Simulation summary

PBEsol predicts that a (001) slab of niningerite (magnesium sulfide) (15.5 Å thick film) has a surface energy per unit area of 0.50 J m-2.
PBE predicts that monoclinic ordered Ge1.5Sn1.5N4 [Pm, #6] has an average electron effective mass of 0.14 m_e.
MS2 predicts that a wurtzite silicon carbide(10-10) slab (slab thickness 13.3 Å, H-passivated) (remark: doubtful: it includes the strain energy of another functional's geometry) has a γ (relative to bulk and molecular H2) of -0.141 J m-2.
r²SCAN predicts that trigonal TaWS3Se [P3m1, #156] (remark: doubtful) has an electronic DOS in a window of about ±0.4 eV centered on the Fermi energy of 0.325 states/eV per atom.
PBEsol gives a B2 nickel monoaluminide(110) slab (10.1 Å thick film) an electronic DOS in a window of about ±0.2 eV centered on the Fermi energy of 0.487 states/eV per atom.
PBEsol predicts that P replacing Se (site 1 of 4) in triclinic SiSSe [P1, #1] (x_P = 8.33%) has a unit cell dimension a of 5.887 angstrom, a b of 6.015 angstrom, a lattice parameter c of 7.959 angstrom, a mean distance between the dopant and its 2 nearest neighbours of 2.249 angstrom and a relative change in volume per atom of -1.140 %.
HSE06 predicts that a rhombohedral InAlPAs(11-20) slab [R3m, #160] (10.1 Å thick film) has a calculated bandgap of 1.45 eV.
HSE06 predicts that monoclinic ZrWO5 [Pm, #6] has a calculated bandgap of 1.98 eV.
PBE+D3(BJ) predicts that cubic Cs2LiInCl6 [Fm-3m, #225] has a calculated largest E_g near the Fermi energy of 2.836 eV and a calculated gap between the highest occupied and lowest unoccupied levels of 2.836 eV.
MACE-MPA-0 (machine-learned potential) predicts that the (11-20) surface of Na6SbBi [P-6m2] (8.1 Å film) has a surface energy per unit area of 0.33 J m-2.
PBE+D4 predicts that triclinic ordered K2Se1.5S1.5 [P1, #1] (remark: doubtful) has a m_h* (harmonic average over directions) of 1.895 m_e.
r2SCAN+rVV10 predicts that rocksalt yttrium arsenide [Fm-3m, #225] has an electronic DOS in a window of about ±0.2 eV centered on the Fermi energy of 0.079 states/eV per atom.
PBE+D3(BJ) predicts that a two-dimensional structure of rhombohedral ordered InSe0.5S0.5 [R3m, #160] (3 layers thick) (remark: doubtful) has an ionisation energy of 5.96 eV.
r²SCAN gives a zincblende zinc sulfide(110) slab [F-43m, #216] (7.6 Å thick film) an average nearest-neighbor distance of 2.273 angstrom, a film thickness measured between the outermost atomic centers of 6.004 angstrom and a minimum interatomic distance of 2.256 angstrom.
PBEsol predicts that a neutral interstitial H atom in rhombohedral MnSe (manganese selenide) [R-3m, #166] (28-atom supercell) has a net spin magnetisation per cell of 1.001 Bohr magnetons and a highest spin moment of any atom of 4.082 Bohr magnetons.
rev-vdW-DF2 gives NbW3Se7S [Pm] (remark: doubtful: the cell and its end members may not have kept one structure) a ΔH_mix relative to NbW3Se8 (Pm) and NbW3S8 (Pm) of 9.907 meV per atom.